DFT results

Crystal & Symmetry & Method & Result \\
\hline
AcHO & P4/nmm & DFT-r2SCAN & bulk modulus K 90 GPa \\
(10-14)-oriented ZrTaC2 surface & R-3m & DFT-r2SCAN & ΔE_CO* (r2SCAN) -0.77 eV \\